First-principles data

phonons alone in r²SCAN, at 300 K predicts that Sm3Mg2In (space group P-3m1) has a conduction-electron mean free path at 300 K calculated with r2SCAN plus any correction for spin-orbit interaction of 1.8 nm and a phonon-limited electrical resistivity at 300 K (r2SCAN, including any spin-orbit correction) of 148.42 μΩ cm.
the Boltzmann equation for a metal (on r²SCAN's electron-phonon coupling, with PBEsol's spin-orbit correction) predicts that ordered Ta2Se0.5S0.5 (space group P4mm) has a conduction-electron mean free path at 300 K calculated with r2SCAN plus any correction for spin-orbit interaction of 3.3 nm, a phonon-limited electrical resistivity at 300 K (r2SCAN, including any spin-orbit correction) of 127.42 μΩ cm, a line resistivity at 8 nm linewidth and 300 K (square cross-section, r2SCAN with any spin-orbit coupling correction) of 132.2 μΩ cm, a r2SCAN Drude scattering time τ of electrons at 300 K, including any SOC correction of 7.1 fs, a resistivity anisotropy ρ_max/ρ_min (r2SCAN, with any spin-orbit correction) of 2.92 and a ρ_ph(300 K) along the best-conducting direction (r2SCAN, SOC-corrected where applicable) of 99.51 μΩ cm.
the Boltzmann equation for a metal (on r²SCAN's electron-phonon coupling, with PBEsol's spin-orbit correction) gives HfNb2C3 (space group P-3m1) a conduction-electron mean free path at 300 K calculated with r2SCAN plus any correction for spin-orbit interaction of 4.5 nm, a phonon-limited electrical resistivity at 300 K (r2SCAN, including any spin-orbit correction) of 29.16 μΩ cm, a line resistivity at 8 nm linewidth and 300 K (square cross-section, r2SCAN with any spin-orbit coupling correction) of 42.0 μΩ cm, a r2SCAN Drude scattering time τ of electrons at 300 K, including any SOC correction of 6.0 fs, a maximum-to-minimum directional resistivity ratio of 1.13 and an electron-phonon resistivity at 300 K along the direction of highest conductivity of 28.02 μΩ cm.
the Boltzmann equation for a metal (on r²SCAN's electron-phonon coupling, with PBEsol's spin-orbit correction) predicts that Hf3BeN (space group Cmcm) has a conduction-electron mean free path at 300 K calculated with r2SCAN plus any correction for spin-orbit interaction of 2.9 nm, a ρ_ph(300 K) of 55.53 μΩ cm, a line resistivity at 8 nm linewidth and 300 K (square cross-section, r2SCAN with any spin-orbit coupling correction) of 36.8 μΩ cm, a r2SCAN Drude scattering time τ of electrons at 300 K, including any SOC correction of 6.5 fs, a resistivity anisotropy ρ_max/ρ_min (r2SCAN, with any spin-orbit correction) of 3.10 and a ρ_ph(300 K) along the best-conducting direction (r2SCAN, SOC-corrected where applicable) of 30.82 μΩ cm.